Within HSE06, Ti on Hf's site in a stack of monoclinic HfO2(010) between TiN(001) electrodes with 7.5 more O per nm² (2.9 Å from the electrode's outer plane at interface 1, at a site bonded to 7 O, 9.4×10¹³ per cm²) (remark: one site in one model) is found to have a defect-induced gain in Bader electrons of the electrode of 0.00 and a Bader partial charge of Ti of 2.40 e.
Within LAK, interstitial O in a stack of amorphous Al2O3 between Mo(110) electrodes with 6.2 more O per nm² (3.5 Å from the electrode's outer plane at interface 1, in the amorphous Al2O3, 8.9×10¹³ per cm²) (remark: one site in one model; the defect moves or rebonds away from this site) is found to have a defect-induced gain in Bader electrons of the electrode of -1.03 and a Bader partial charge of O of -1.72 e.
Within HSE06, the oxygen vacancy in the O-enriched (+5.6 O/nm²) TiN(111)/o-Hf0.5Zr0.5O2/TiN(111) heterostructure (interface 2, 1.3 Å from the electrode's outermost plane, site bonded to 3 Ti and 1 Zr, 6.3×10¹³ /cm²) (remark: one site in one model; run without spin) is found to have a defect-induced gain in Bader electrons of the electrode of 0.82.
H interstitial in an electrode/dielectric/electrode stack of (010)-oriented monoclinic ZrO2 between TiN(001) (m-ZrO2, interface 2, distance to outer electrode plane 9.2 Å, defect density 9.2×10¹³/cm²) was studied in LAK (remark: one site in one model; the defect moves or rebonds away from this site), where its defect-induced gain in Bader electrons of the electrode equals -0.41 and its Bader partial charge of H equals -0.65 e.
Within HSE06, C_O in a stack of (010)-oriented m-HfO2 between (111)-oriented Pt electrodes (interface 1, 1.3 Å from the electrode's outermost plane, site bonded to 2 Hf and 1 Pt, 9.4×10¹³ /cm²) (remark: one site in one model; the defect moves or rebonds away from this site; run without spin) is found to have a defect-induced gain in Bader electrons of the electrode of 0.29 and a Bader partial charge of C of -0.68 e.
Within PBEsol, the Al site occupied by La in a stack of amorphous Al2O3 between two W(110) contacts with an extra 6.2 O per nm² (distance 2.9 Å to the electrode's outermost atomic plane, interface 1, bonds to 4 O, 8.8×10¹³ cm⁻²) (remark: one site in one model) is found to have a defect-induced gain in Bader electrons of the electrode of 0.30 and a Bader partial charge of La of 2.03 e.
Within PBEsol, N on O's site in a stack of amorphous HfO2 between TaN(001) electrodes (interface 1, 2.1 Å from the electrode's outermost plane, site bonded to 3 Hf and 1 Ta, 8.0×10¹³ /cm²) (remark: one site in one model) is found to have a defect-induced gain in Bader electrons of the electrode of -0.33 and a Bader partial charge of N of -1.65 e.
O interstitial in an electrode/dielectric/electrode stack of (001)-oriented monoclinic HfO2 between Ti3AlC(001) (distance to the outermost electrode plane 2.1 Å, interface 2, sheet density 7.5×10¹³ cm⁻²) was studied in HSE06 (remark: one site in one model; run without spin), where its defect-induced gain in Bader electrons of the electrode equals -0.49 and its Bader partial charge of O equals -1.40 e.
interstitial-type H defect in an electrode/dielectric/electrode stack of W(110) and amorphous HfO2 (distance to the outermost electrode plane 1.6 Å, interface 1, sheet density 8.8×10¹³ cm⁻²) was studied in LAK (remark: one site in one model), where its defect-induced gain in Bader electrons of the electrode equals -0.41 and its Bader partial charge of H equals -0.50 e.
an O vacancy in an a-Al2O3 stack contacted on both sides by TaN(001) electrodes (interface 2, 2.1 Å from the electrode's outermost plane, site bonded to 3 Al and 1 Ta, 8.0×10¹³ /cm²) was studied in LAK (remark: one site in one model; the defect moves or rebonds away from this site), where its defect-induced gain in Bader electrons of the electrode equals 1.27.
Within HSE06, the Cl_O substitution in the Ru(0001)/amorphous SiO2/Ru(0001) sandwich containing 1.1 extra O per nm² (interface 1, 2.1 Å from the electrode's outermost plane, site bonded to 1 Ru and 1 Si, 10.5×10¹³ /cm²) (remark: one site in one model; the defect moves or rebonds away from this site; run without spin) is found to have a defect-induced gain in Bader electrons of the electrode of 0.18 and a Bader partial charge of Cl of -0.46 e.
Within LAK, Si on Hf's site in a stack of monoclinic HfO2(010) between Mo(110) electrodes (2.9 Å from the electrode's outer plane at interface 1, at a site bonded to 1 Mo + 5 O, 9.4×10¹³ per cm²) (remark: one site in one model; includes another atom's leaving its site) is found to have a defect-induced gain in Bader electrons of the electrode of -0.89 and a Bader partial charge of Si of 1.95 e.
O_int in a W/o-Hf0.5Zr0.5O2/W capacitor with (001)-oriented electrodes (distance to the outermost electrode plane 1.9 Å, interface 1, sheet density 7.5×10¹³ cm⁻²) was studied in LAK (remark: one site in one model), where its defect-induced gain in Bader electrons of the electrode equals -1.00 and its Bader partial charge of O equals -1.38 e.
Within LAK, Nb on Hf's site in a stack of amorphous HfO2 between Ru(0001) electrodes (2.5 Å from the electrode's outer plane at interface 1, at a site bonded to 5 O + 3 Ru, 10.5×10¹³ per cm²) (remark: one site in one model) is found to have a defect-induced gain in Bader electrons of the electrode of 0.00 and a Bader partial charge of Nb of 2.33 e.
Cl on O's site in a stack of amorphous Al2O3 between Ru(0001) electrodes (2.0 Å from the electrode's outer plane at interface 1, at a site bonded to 2 Al + 1 Ru, 10.5×10¹³ per cm²) was studied in PBEsol (remark: one site in one model; the defect moves or rebonds away from this site), where its defect-induced gain in Bader electrons of the electrode equals 0.62 and its Bader partial charge of Cl equals -0.48 e.